Within r²SCAN, AuAgK4P2 (Cm) is found to have an electron effective mass of 0.32 m_e. ordered Sn0.2Si0.8 (Cm) (biaxially strained by -0.5% in the (010) plane) was studied in GGA-PBE (remark: doubtful: the gap is so narrow that the bands may be inverted), where its electron effective mass equals 0.28 m_e. Nb2Pd3Se8 (Pbam) (biaxially strained by +1% in the (001) plane) was studied in r²SCAN (remark: doubtful), where its electron effective mass equals 0.57 m_e. Within r²SCAN, β-NaS (P63/mmc) (biaxially strained by +2% in the (0001) plane) is found to have an electron effective mass of 0.59 m_e. Within GLLB-SC, ordered Ge0.5Si0.5O2 (Cmmm) (+0.8% strain applied along the [100] axis) is found to have an electron effective mass of 0.39 m_e. Ga2InP3 (I-4m2) (under +4.5% shear between [100] and [001]) was studied in GLLB-SC, where its electron effective mass equals 0.21 m_e. InYN2 (P-4m2) was studied in GGA-PBEsol, where its electron effective mass equals 0.21 m_e. Experimentally, SiO2 (amorphous) has an electron mass of 0.5 m_e (film, tunnelling effective mass, thermally grown thin oxide, Fowler-Nordheim tunnelling). Within GLLB-SC, SiO2 (C2) (-3% strain applied along the [010] axis) is found to have an electron effective mass of 0.64 m_e. SnGe2Se2Te (P3m1) was studied in DFT-LDA (remark: doubtful: the gap is so narrow that the bands may be inverted), where its electron effective mass equals 0.12 m_e. AgKF2 (P-3m1) was studied in GGA-PBEsol, where its electron effective mass equals 0.56 m_e. Zn3Mg4O7 (R-3m) (+2.25% strain applied along the [0001] axis) was studied in DFT-LDA, where its electron effective mass equals 0.28 m_e. Zn2Cd3MgS6 (P3m1) was studied in GGA-PBEsol, where its electron effective mass equals 0.15 m_e.